Simulation summary

crystal	symmetry	system	method	remark	result	experiment
Pb4SSeTe2	#74	46% unlike-species pairs, Imma ordering	r2SCAN	-	theoretical bandgap 0.85 eV	-
Eu2SiN2O2	#164	-	SevenNet-l3i5 (machine-learned potential)	-	volume per atom 17.3 Å3/atom	-
C18H16Cl2N4Pd	#2	P = 1 GPa	r2SCAN+D3(BJ)	doubtful	electron effective mass m* 7.86 m₀	-
ScCoTiSi2	#12	-	PBEsol	-	volume per atom 14.5 Å3/atom	-
Co2NiCu3Sn2	#6	[001] axis strained uniaxially by -0.5%	PBEsol	-	magnetization M 0.23 μB per atom	-
Cd5Hg3S8	#156	38% unlike-species pairs, P3m1 ordering	BEEF-vdW	-	formation energy from the elements -0.45 eV per atom	-
CrMoN2	#164	-	PBEsol	-	volume per atom 8.9 Å3/atom	-
Ta2FeZn	#123	-	PBEsol	-	volume per atom 14.7 Å3/atom	-
Cr2B	#140	[001] axis strained uniaxially by +1%	SevenNet-0 (machine-learned potential)	-	energy relative to the unstrained structure 0.719 meV/atom; uniaxial tensile stress (negative in compression) 2.396 GPa	-
CsV2S2O	P4/mmm	-	PBEsol	-	polycrystalline transverse sound velocity 3.130 km s⁻¹; Debye characteristic temperature from elastic data 388.6 K	-
Co3Ge2S2	#166	-	r2SCAN	-	magnetization M 0.14 μB per atom	-
Cd5HgSSe5	#146	-	PET-MAD-S 1.6 (machine-learned potential)	-	bulk modulus K 49 GPa	-
BaIrBi2	#63	-	HSE06	doubtful: it includes the strain energy of another functional's geometry	formation energy from the elements -0.53 eV per atom	-
VNi	#123	-	MACE-MPA-0 (machine-learned potential)	-	C44 121.7 GPa; Poisson's ratio (Hill) 0.304; polycrystalline longitudinal elastic wave velocity vl 6.282 km s⁻¹; polycrystalline transverse sound velocity 3.331 km s⁻¹; Debye characteristic temperature from elastic data 483.5 K	-
SnSe	#87	under biaxial strain of -1.6% in the (001) plane	r2SCAN	-	hole effective mass (harmonic mean over directions) 0.541 m₀	unstrained SnSe (orthorhombic, distorted NaCl, Pnma): hole mass 0.15 m_e
Pd2Ni	Pnma	no spin	PBEsol	-	density of states N(E) averaged over approximately EF ± 0.4 eV 2.027 states/eV per atom; relative energy E_rel (FM-initialized state taken as zero) 78.90 meV per Ni atom	-